| Formula | Space group | System | Functional | Result |
|---|---|---|---|---|
| AuCu$_{3}$ | P6$_{3}$/mmc | Ag at the Cu position ($\mathrm{Ag_{Cu}}$), 1 in 18 | PBEsol | density of states within about 0.4 eV of the Fermi energy 0.325 states/eV per atom |
| Ca5InGa2 | Fmmm | neutral Ca interstitial, 32-atom cell | r2SCAN+SOC | density of states within about 0.4 eV of the Fermi energy 0.648 states/eV per atom |
| TaNb$_{2}$Ge$_{6}$ | C222 | - | r2SCAN | density of states within about 0.4 eV of the Fermi energy 0.325 states/eV per atom |
| Zr$_{6}$RhAl$_{2}$ | P-62m | Hg at the Al position ($\mathrm{Hg_{Al}}$), 1 in 6 | optB88-vdW | density of states within about 0.4 eV of the Fermi energy 1.090 states/eV per atom |
| TaRhCu2Ni2 | Imm2 | - | PBEsol | density of states within about 0.4 eV of the Fermi energy 0.741 states/eV per atom; VRH shear modulus G 108.2 GPa; Hill Young's modulus E$_{H}$ 282.1 GPa; highest phonon frequency at q = 0 for the cell used in the calculation 424.6 cm⁻¹; formation energy referenced to the F-43m phases of TaRhNi$_{4}$ and TaRhCu$_{4}$ 11.38 meV atom⁻¹; isotropic Poisson ratio (VRH) 0.304 |
| Nb$_{2}$Cr | I4/mmm | - | SOGGA | density of states within about 0.4 eV of the Fermi energy 1.119 states/eV per atom |
| Ag2Cu3Al2 | R3m | neutral Cu vacancy (next to 6 Al and 6 Cu), 28-atom cell | r2SCAN | density of states within about 0.4 eV of the Fermi energy 0.297 states/eV per atom |
| La$_{4}$Ge$_{3}$ | I-43d | Si at the Ge position ($\mathrm{Si_{Ge}}$), 1 in 12 | MS-PBEl | density of states within about 0.4 eV of the Fermi energy 0.482 states/eV per atom |
| Nb$_{2}$WS$_{6}$ | C2/m | - | GFN1-xTB (tight binding) | density of states within about 0.4 eV of the Fermi energy 0.658 states/eV per atom |
| SrCa$_{2}$YSe$_{4}$ | P2/m | neutral missing Ca atom ($\mathrm{V_{Ca}}$) (site 2 of 2), 32-atom cell | MS0 | density of states within about 0.4 eV of the Fermi energy 0.204 states/eV per atom |
| Co$_{3}$Ag$_{2}$Cu$_{3}$ | Cm | neutral antisite Cu on the Co sublattice ($\mathrm{Cu_{Co}}$) (next to 2 Ag, 4 Co and 6 Cu), 24-atom cell | r2SCAN | density of states within about 0.4 eV of the Fermi energy 0.505 states/eV per atom; spin polarization P close to the Fermi level -47.02 %; net μ$_{spin}$ per cell 15.05 μB; maximum site-projected spin moment 2.006 μB |
| cubic SrFeO$_{3}$ | - | Zn at the Fe position ($\mathrm{Zn_{Fe}}$), 1 in 8 | r2SCAN+rVV10 | density of states within about 0.4 eV of the Fermi energy 0.120 states/eV per atom; spin polarization P close to the Fermi level 9.65 %; net μ$_{spin}$ per cell 25.98 μB; maximum site-projected spin moment 3.251 μB |
| ordered Sn$_{0.1}$Ge$_{0.9}$ | I-4m2 | - | LDA | density of states within about 0.4 eV of the Fermi energy 0.039 states/eV per atom |
| Mg7In | C2/m | - | HSE06 | density of states within about 0.4 eV of the Fermi energy 0.360 states/eV per atom |
| Ca$_{4}$HfNb$_{3}$N$_{8}$ | R-3m | neutral missing N atom ($\mathrm{V_{N}}$) (next to 3 Ca and 3 Nb), 32-atom cell | PBEsol | density of states within about 0.4 eV of the Fermi energy 0.315 states/eV per atom |
| Sn$_{3}$Ge$_{4}$ | P-1 | neutral Sn interstitial ($\mathrm{Sn_{i}}$), 28-atom cell | r2SCAN | density of states within about 0.4 eV of the Fermi energy 0.117 states/eV per atom |